Crystal & System & Theory & Remark & Result \\
\hline
hydroxylated α-quartz SiO$_{2}$(0001) (9.7 geminal silanols/nm²) & etch step (*O)SiF3 + H2S(g) → *OH + SiF3(SH)(g) (H2S breaking the last Si-O back bond; once the site has reacted with 1 HF), A$_{cell}$ = 1.44 nm² & transition-state theory on HSE06-D3(BJ)//r2SCAN+rVV10 & r2SCAN+rVV10 missed its lab check on barriers & common logarithm of the rate in s⁻¹ per empty site for crossing the barrier from the gas at 1 Torr and 25 °C -24.2; common logarithm of the rate in s⁻¹ per empty site for crossing the barrier from the gas at 1 Torr and 250 °C -13.5; common logarithm of the rate in s⁻¹ per empty site for crossing the barrier from the gas at 1 Torr and 600 °C -7.6; common logarithm of the rate coefficient in s⁻¹ for crossing the barrier from the adsorbed state at 25 °C -20.8; common logarithm of the rate coefficient in s⁻¹ for crossing the barrier from the adsorbed state at 250 °C -7.3; common logarithm of the rate coefficient in s⁻¹ for crossing the barrier from the adsorbed state at 600 °C -0.1 \\
bare Ru(0001) & bis(cyclopentadienyl)nickel adsorbed, 1.01 nm² cell & r2SCAN+rVV10 & crowded by its periodic images; the adsorbed molecule has a nearly broken bond & minimum Ni(molecule)–Ru(surface) distance 2.39 angstrom; minimum C(molecule)–Ru(surface) distance 2.12 angstrom; relative lengthening of the molecule's most elongated Ni-C bond upon adsorption 98 %; Bader net charge of the adsorbate -0.76 e \\